| Formula | Space group | Theory | Result |
|---|---|---|---|
| pyrochlore Lu₂Ti₂O₇ | - | HSE06 | enthalpy of formation -3.45 eV per atom |
| monoclinic Cu₂HfTe₃ | C2/m | r2SCAN+rVV10 | density ρ 7.93 g/cm3; formation energy with respect to competing phases 108 meV atom⁻¹; cohesive energy (E_coh) 4.18 eV per atom |